First-principles data

| compound | space group | system | functional | remark | result |
|---|---|---|---|---|---|
| TaN | P-6m2 | cleavage through a sheet of P on N sites in the (10-10) plane, WC-type structure, 2.95 P per nm² or 1 per 4 primitive cells of the plane, neutral cell, cut between atomic planes 1.70 Å apart, with N outermost on one side and Ta on the other | PBEsol on rescaled r²SCAN geometries | not checked against measurements; may be of another magnetic state; the clean faces are a reconstruction, which may need heat to form | change in relaxed work of separation per P atom (bulk-to-surface segregation energy, negative if embrittling) -1.98 eV; relative change in relaxed work of separation with respect to the pure crystal -22.5 %; ideal work of separation to form two relaxed surfaces 3.25 J m⁻² |
| metallic rhodium | Fm-3m, no. 225 | (111) cleavage with P replacing Rh atoms at the fracture plane, P coverage 4.0 atoms nm⁻² or 1 per 4 primitive 1×1 cells, no net cell charge, cleavage through a 2.19 Å interlayer gap | r²SCAN+rVV10 on r²SCAN geometries | the same calculation in r2SCAN missed its lab check | change in relaxed work of separation per P atom (bulk-to-surface segregation energy, negative if embrittling) -1.39 eV; relative change in relaxed work of separation with respect to the pure crystal -16.7 % |